DFT results

Compound  Space group  System  Functional  Ionization potential [eV]
CaCo2F6  P-31m  (10-10) surface, ending in CoF2 over CaF2, from the bulk band edges  r2SCAN+U  6.20
Ba2LaTaO6 (barium lanthanum tantalum oxide)  C2/m  (11-1) face, terminated by O over 2 Ba, from the bulk band edges  r2SCAN  4.05
Cu2InAlSeS3  P1  (100) face, terminated by Cu over S, from the bulk band edges  r2SCAN  5.36
grossite (calcium dialuminate)  -  (110) face, terminated by O over Al, half a plane of O and Al, from the bulk band edges  r2SCAN  8.86
Ag2Al2SeS3  C2  (001) face, terminated by S over Al, from the bulk band edges  r2SCAN  6.38
AgFe(SO4)2  C2/m  (110) face, terminated by O over S and O, from the bulk band edges  r2SCAN+U  8.85
Ba2Mn2OSe2F2  I4/mmm  (001) face, terminated by half a plane of Se over Mn2O, from the bulk band edges  r2SCAN  5.49
Sc2TeS2  Immm  (010) face, terminated by Sc2TeS2 over Sc2TeS2, from the bulk band edges  r2SCAN+rVV10  5.48
lanthanum zinc pentaborate (LaZnB5O10)  P21/c  (10-2) face, terminated by LaO over BO, from the bulk band edges  HSE06  6.82
CaNi2O3(O2)  Pmmn  (011) face, terminated by O over O (out of NiO) and Ca, from the bulk band edges  r2SCAN  5.60
Y3BiO7 (yttrium bismuth oxide)  P-1  (102) face, terminated by 3 O over 3 O and O, from the bulk band edges  HSE06  7.44
Rb4CdBr6 (rubidium cadmium bromide)  R-3c  (11-20) face, terminated by 2 Rb over 2 Br, from the bulk band edges  r2SCAN+rVV10  5.88
Na2NiCrF7 (sodium nickel chromium fluoride)  Imma  (011) face, terminated by 2 F (out of 3 F) over F, from the bulk band edges  HSE06  8.32
CuHgSCl  Pmma  (001) face, terminated by Cl over Cu2Hg, from the bulk band edges  r2SCAN+rVV10  5.65
BaGaSbO5  C2/c  (110) face, terminated by O over Ba, from the bulk band edges  r2SCAN  6.13
Zn2V2O7  P-1  (001) surface, ending in O over O and Zn, from the bulk band edges  r2SCAN  7.41
orthorhombic lanthanum ferrite  -  (100) face, terminated by 2 O over La, from the bulk band edges  r2SCAN+U  5.88
LaCoSeO6  P312  (11-22) face, terminated by O over 2 O, from the bulk band edges  r2SCAN+U  6.41
huntite-type yttrium gallium borate  R32  (01-12) face, terminated by O over GaBO (out of YGaB2O2), O and O, from the bulk band edges  r2SCAN  7.70
CaY2Se2S2  P2/m  (10-1) face, terminated by half a plane of YS2 over Se, from the bulk band edges  r2SCAN+rVV10  6.20
CdZnTe2 (cadmium zinc telluride)  P3m1  (10-12) face, terminated by half a plane of Te over Zn, from the bulk band edges  r2SCAN+rVV10  5.87
Cu2MgSnTe4 (copper magnesium tin telluride)  I-4  (110) face, terminated by Te over CuMg, from the bulk band edges  HSE06  5.73
Sr5Sb3F  I4/mcm  (001) surface, ending in half a plane of SbF over 2 Sr, from the bulk band edges  r2SCAN+rVV10  3.98
SrAlNbO5 (strontium aluminum niobium oxide)  C2/c  (110) face, terminated by Sr over O, from the bulk band edges  r2SCAN  4.33
C18H16CdN14O2  P-1  (10-1) face, terminated by 2 H over C, from the bulk band edges  r2SCAN+rVV10  6.26
gallium niobate (GaNbO4)  C2/m  (001) face, terminated by 2 O over Ga, from the bulk band edges  HSE06  8.22
BiAs3S6  P21/m  (001) face, terminated by S over As and S, from the bulk band edges  r2SCAN+rVV10  5.35
MnSn5Se6 (manganese tin selenide)  C2/m  (001) face, terminated by half a plane of Sn over Se, from the bulk band edges  r2SCAN+rVV10  4.05
MgVF6  P-1  (011) surface, ending in F over 2 F, from the bulk band edges  r2SCAN+U  8.17
Ba3Mn2IrO9 (barium manganese iridium oxide)  R-3m  (10-14) face, terminated by half a plane of O over Mn2O2, from the bulk band edges  r2SCAN  5.38
CsFe2Se3 (cesium iron selenide)  Cmcm  (130) face, terminated by Se over Se, from the bulk band edges  r2SCAN+rVV10  5.28
CoNbO4  C2/m  (001) surface, ending in 2 O over Co, from the bulk band edges  HSE06  8.06